First-principles data

We ran HSE06 on ordered Mg0.25Zn0.75Se (space group No. 215) and found that its calculated smallest direct gap is 2.577 eV, its hole mass (harmonic mean over directions) is 0.339 m_e, its shear modulus (Hill average) is 25.07 GPa, its Young's modulus (Hill average) is 65.80 GPa, its elastic constant C11 is 79.36 GPa and its elastic constant C12 is 47.92 GPa.
We ran HSE06 on K2SnAs2 (space group No. 72) (+0.8% uniaxial strain along [010]) and found that its calculated smallest direct gap is 1.800 eV, its energy relative to the unstrained cell is 0.146 meV/atom and its uniaxial stress, positive in tension is 0.186 GPa.
We ran vdW-DF2 on La3AuO6 (space group P2/m) and found that its calculated smallest direct gap is 1.317 eV.
When 3R-silver aluminum oxide is calculated with MN12-SX, the calculated smallest direct gap is 4.267 eV.